DFT (PBEsol) run on dititanium carbide [P-3m1, No. 164], (11-20)-oriented surface, 9.1 Å slab finished: vacuum work function = 3.3 eV